compound	space group	system	functional	result
AgMnF3	#221	cell parameters taken from AgZnF3	PBEsol+DMFT	largest paramagnetic-state d-shell local moment at long times 4.874 μ_B; maximum instantaneous local moment of a d shell 4.886 μ_B
HfMn2As2	#139	ε_biax = +0.5% in the (110) plane	PBEsol+DMFT	largest paramagnetic-state d-shell local moment at long times 0.476 μ_B; maximum instantaneous local moment of a d shell 1.944 μ_B; m*/m_band 1.503
SrMg2NiF8	P2/m	-	PBEsol+DMFT	largest paramagnetic-state d-shell local moment at long times 1.936 μ_B; maximum instantaneous local moment of a d shell 1.952 μ_B
Ir4CoAl5	#123	-	PBEsol+DMFT	largest paramagnetic-state d-shell local moment at long times 0.278 μ_B; maximum instantaneous local moment of a d shell 1.352 μ_B; m*/m_band 1.349
Mo3Co3Cu	#160	at p = 4 GPa	PBEsol+DMFT	largest paramagnetic-state d-shell local moment at long times 0.416 μ_B; maximum instantaneous local moment of a d shell 1.751 μ_B; m*/m_band 1.537
LuCoGa5	#123	-	PBEsol+DMFT	largest paramagnetic-state d-shell local moment at long times 0.064 μ_B; maximum instantaneous local moment of a d shell 1.350 μ_B; m*/m_band 1.101
Ni3P2	#115	-	PBEsol+DMFT	largest paramagnetic-state d-shell local moment at long times 0.071 μ_B; maximum instantaneous local moment of a d shell 1.019 μ_B; m*/m_band 1.214
Mn2PtPdNi2	#123	at p = 4 GPa	PBEsol+DMFT	largest paramagnetic-state d-shell local moment at long times 3.744 μ_B; maximum instantaneous local moment of a d shell 3.862 μ_B
Lu2IrCo	#123	at p = 10 GPa	PBEsol+DMFT	largest paramagnetic-state d-shell local moment at long times 0.396 μ_B; maximum instantaneous local moment of a d shell 1.466 μ_B; m*/m_band 1.659
MnPtNi2	#123	-	PBEsol+DMFT	largest paramagnetic-state d-shell local moment at long times 3.573 μ_B; maximum instantaneous local moment of a d shell 3.734 μ_B
orthorhombic lanthanum titanium trioxide	#62	under uniaxial strain of -1.6% in the [001] direction	PBEsol+DMFT	largest paramagnetic-state d-shell local moment at long times 0.430 μ_B; maximum instantaneous local moment of a d shell 1.349 μ_B; m*/m_band 1.808
Zr6NiSe2	P-62m	-	PBEsol+DMFT	largest paramagnetic-state d-shell local moment at long times 0.061 μ_B; maximum instantaneous local moment of a d shell 1.075 μ_B; m*/m_band 1.037
Y2TiIrSi2	#115	cell parameters taken from Y2TiCoSi2	PBEsol+DMFT	largest paramagnetic-state d-shell local moment at long times 0.172 μ_B; maximum instantaneous local moment of a d shell 1.588 μ_B; m*/m_band 1.046
Mg2ZrMnN4	#10	cell parameters taken from Mg2ZrTiN4	PBEsol+DMFT	largest paramagnetic-state d-shell local moment at long times 3.083 μ_B; maximum instantaneous local moment of a d shell 3.316 μ_B
Ta2TiGe3C6	P3m1	-	PBEsol+DMFT	largest paramagnetic-state d-shell local moment at long times 0.060 μ_B; maximum instantaneous local moment of a d shell 1.457 μ_B; m*/m_band 1.020
ZrNiAs	#63	ε_biax = -0.8% in the (001) plane	PBEsol+DMFT	largest paramagnetic-state d-shell local moment at long times 0.066 μ_B; maximum instantaneous local moment of a d shell 1.042 μ_B; m*/m_band 1.105
VSn3SSe7	#156	-	PBEsol+DMFT	largest paramagnetic-state d-shell local moment at long times 1.272 μ_B; maximum instantaneous local moment of a d shell 2.079 μ_B; m*/m_band 2.029
Ni3PtCu4	P2/m	-	PBEsol+DMFT	largest paramagnetic-state d-shell local moment at long times 0.373 μ_B; maximum instantaneous local moment of a d shell 1.024 μ_B; m*/m_band 1.934
NbCo2Pt	P4/mmm	on the lattice of VCo2Pt	PBEsol+DMFT	largest paramagnetic-state d-shell local moment at long times 0.258 μ_B; maximum instantaneous local moment of a d shell 1.715 μ_B; m*/m_band 1.492
NiSi2 (nickel disilicide)	#12	cell parameters taken from PtSi2	PBEsol+DMFT	largest paramagnetic-state d-shell local moment at long times 0.041 μ_B; maximum instantaneous local moment of a d shell 1.002 μ_B; m*/m_band 1.125
Fe7Ni2	#164	ε_biax = +3.6% in the (0001) plane	PBEsol+DMFT	largest paramagnetic-state d-shell local moment at long times 2.220 μ_B; maximum instantaneous local moment of a d shell 2.574 μ_B
CaRuO4	#141	-	PBEsol+DMFT	largest paramagnetic-state d-shell local moment at long times 1.232 μ_B; maximum instantaneous local moment of a d shell 1.926 μ_B
Fe4IrCoSi2	#115	-	PBEsol+DMFT	largest paramagnetic-state d-shell local moment at long times 2.488 μ_B; maximum instantaneous local moment of a d shell 2.711 μ_B
Co3Si	Cmcm	-	PBEsol+DMFT	largest paramagnetic-state d-shell local moment at long times 0.800 μ_B; maximum instantaneous local moment of a d shell 1.581 μ_B; m*/m_band 1.945